r²SCAN+rVV10 predicts that PbBi3Te2 (P-3m1) has an enthalpy of formation of -0.1 eV atom⁻¹.
r²SCAN predicts that Al4Sb3Te (I-42m) has an enthalpy of formation of -0.2 eV atom⁻¹.
r²SCAN gives Hf4B2BiS (P-6m2) an enthalpy of formation of -1.0 eV atom⁻¹.
r²SCAN+D4 predicts that orthorhombic RaHg2Po3 (Cmcm, orthorhombic) has an enthalpy of formation of -0.6 eV atom⁻¹.
r²SCAN+D4 gives trigonal LiZrTe2 (P-3m1, trigonal) an enthalpy of formation of -1.1 eV atom⁻¹.
r²SCAN predicts that HfTa9Nb2C6 (Cm) has an enthalpy of formation of -0.6 eV atom⁻¹.
r²SCAN+rVV10 gives cubic RuTeSe (P2_13, cubic) an enthalpy of formation of -0.5 eV atom⁻¹.
r²SCAN predicts that HfB2O5 (Pbcn) has an enthalpy of formation of -3.0 eV atom⁻¹.
r²SCAN predicts that rhombohedral CdGa4ON4 (R3m, rhombohedral) has an enthalpy of formation of -0.7 eV atom⁻¹.
r²SCAN+U gives orthorhombic CoPt2RhO5 (Imm2, orthorhombic) an enthalpy of formation of -0.7 eV atom⁻¹.
r²SCAN+D4 gives orthorhombic AgAuSe (Cmme, orthorhombic) an enthalpy of formation of 0.0 eV atom⁻¹.
r²SCAN predicts that cubic Zr7MnCo12CuSn7 (F-43m, cubic) has an enthalpy of formation of -0.3 eV atom⁻¹.
rev-vdW-DF2 predicts that trigonal NaLa2BiSeS (P3m1, trigonal) has an enthalpy of formation of -1.6 eV atom⁻¹.
rev-vdW-DF2 predicts that orthorhombic Bi(CO3)F (Amm2, orthorhombic) has an enthalpy of formation of -1.7 eV atom⁻¹.
r²SCAN predicts that monoclinic Na2InIrS4 (P2/m, monoclinic) has an enthalpy of formation of -1.0 eV atom⁻¹.
HSE06+D3 gives orthorhombic BaSe2 (Cmce, orthorhombic) an enthalpy of formation of -1.6 eV atom⁻¹.
r²SCAN+rVV10 gives orthorhombic CsRbInSb2 (Cmcm, orthorhombic) an enthalpy of formation of -0.5 eV atom⁻¹.
r²SCAN gives hexagonal TaBeB (P-6m2, hexagonal) an enthalpy of formation of -0.7 eV atom⁻¹.
HSE06+D3 gives rhombohedral AlS (R3m, rhombohedral) an enthalpy of formation of -1.0 eV atom⁻¹.
r²SCAN+rVV10 gives orthorhombic HgCdZn (Fmmm, orthorhombic) an enthalpy of formation of 0.1 eV atom⁻¹.
r²SCAN+U predicts that rhombohedral Li4CrV3O8 (R-3m, rhombohedral) has an enthalpy of formation of -2.5 eV atom⁻¹.
r²SCANh predicts that orthorhombic CsGaHf2O6 (Cmcm, orthorhombic) has an enthalpy of formation of -3.0 eV atom⁻¹.
r²SCANh gives orthorhombic KLiHfO3 (Cmcm, orthorhombic) an enthalpy of formation of -2.8 eV atom⁻¹.
r²SCAN predicts that cubic TiRuTe (F-43m, cubic) has an enthalpy of formation of -0.7 eV atom⁻¹.
r²SCAN+U predicts that AlVO4 (P2/c) has an enthalpy of formation of -2.8 eV atom⁻¹.
r²SCAN+rVV10 predicts that Cs3WPTe3 (Pnma) has an enthalpy of formation of -0.7 eV atom⁻¹.
r²SCAN gives V2Fe4GeSi (P4/mmm) an enthalpy of formation of -0.2 eV atom⁻¹.
r²SCAN predicts that trigonal Tl2CaO2 (P-3m1, trigonal) has an enthalpy of formation of -1.7 eV atom⁻¹.
r²SCAN+D4 predicts that Ge2TeI2 (R-3m) has an enthalpy of formation of -0.2 eV atom⁻¹.
r²SCAN gives hexagonal Li2PtIn (P6_3/mmc, hexagonal) an enthalpy of formation of -0.6 eV atom⁻¹.
rev-vdW-DF2 predicts that trigonal Y3C12Sb2 (P-3m1, trigonal) has an enthalpy of formation of -0.3 eV atom⁻¹.
HSE06+D3 predicts that RaSnSeS2 (Pnma) has an enthalpy of formation of -1.2 eV atom⁻¹.